Within vdW-DF, the (110) surface of ScInZnSe3 (Cmcm) (3.7 Å film) is found to have a valence band maximum below the vacuum level of 4.87 eV.

Within DFT-PBEsol, a neutral vacant O site (Va_O) (5-fold site) in orthorhombic TcSrO3 (Imma) (30-atom cell) is found to have a N(E) within ~0.4 eV of E_F of 0.485 states/eV per atom.

Within r2SCAN+SOC, the (101) surface of Ta2Al (I4/mcm) (17.8 Å film) is found to have a N(E) within ~0.2 eV of E_F of 0.670 states/eV per atom.

orthorhombic Ga4NPAs2 (Pmm2) was studied in OFR2, where its N(E) within ~0.4 eV of E_F equals 0.034 states/eV per atom.

Within DFT-PBEsol, neutral antisite S on the Te sublattice (S_Te) (site 1 of 3) in monoclinic Cd5SSeTe3 (Cm) (30-atom cell) is found to have a theoretical energy gap between occupied and unoccupied states of 0.117 eV.

triclinic Bi4O7 (P-1) was studied in TPSS, where its conduction-band effective mass equals 1.23 m0.

Within SCAN+rVV10, an orthorhombic InScYN3(010) slab (Pmmn) (4.7 Å film) (remark: doubtful: it includes the strain energy of another functional's geometry) is found to have a γ_surf of 1.15 J/m².

Within DFT-r2SCAN, Ni-site Bi (Bi_Ni) in cubic trinickel silicide (Pm-3m) (1 in 24) is found to have a N(E) within ~0.4 eV of E_F of 0.582 states/eV per atom.

Within SCAN+rVV10, Ni-site Na (Na_Ni) in tetragonal nickel aluminate (I4_1/amd) (1 in 4) is found to have a spin polarization near the Fermi level of -100 %, a net magnetic moment of the simulation cell (spin only) of 7 Bohr magnetons and a highest spin moment of any atom of 1.882 Bohr magnetons.

Within DFT-HSE06, CoRhAs2S2 (P21) is found to have a median optical transition energy of 4.495 eV and an enthalpy of mixing ΔH_mix from the P213 end members RhAsS and CoAsS of 13.01 meV per atom.

Ni-site Sn (Sn_Ni) in ilmenite nickel titanate (25% Sn) was studied in BLYP (remark: not the ground state), where its net magnetic moment of the simulation cell (spin only) equals 5.998 Bohr magnetons and its highest spin moment of any atom equals 1.522 Bohr magnetons.

Within TPSS, cubic cadmium peroxide (Pa-3) is found to have a theoretical maximum bandgap in the neighbourhood of the Fermi energy of 1.529 eV and a theoretical energy gap between occupied and unoccupied states of 1.529 eV.

Within vdW-DF-cx, the (11-20) surface of PdNi3GeSi (P3m1) (7.9 Å film) (remark: doubtful: it includes the strain energy of another functional's geometry) is found to have a γ_surf of 1.80 J/m².

Within DFT-PBEsol, Ti-site Ag (Ag_Ti) (13-fold site) in monoclinic IrTi4Zr (C2/m) (1 in 24) is found to have a substitution energy of 0.50 eV.

Within DFT-r2SCAN, tetragonal ZnZrHfMg (P4mm) is found to have a N(E) within ~0.4 eV of E_F of 0.674 states/eV per atom.

Neutral antisite Cr on the In sublattice (Cr_In) in tetragonal InAu6Cr (P4/mmm) (32-atom cell, from the pure elements) was studied in PET-OMat-S (machine-learned potential) (remark: not the ground state), where its E_f equals 0.72 eV.